First-principles data

## Ba1 Sn1 Sr1 (F-43m, #216)
PBEsol on HSE06 bands+SOC results
mean mobility of electrons over crystal directions at 300 K: 25.68 cm²/Vs
direction-averaged hole drift mobility at 300 K: 16.47 cm²/Vs